Calculated properties

| compound | space group | system | method | unpaired electrons (charge +1) | unpaired electrons (charge 0) | unpaired electrons (charge -1) |
|---|---|---|---|---|---|---|
| ordered Mg0.2Cd0.8Te | R3m | substitutional Cr on the Mg site | r2SCAN+rVV10 with HSE06 band edges | 3 | 4 | 5 |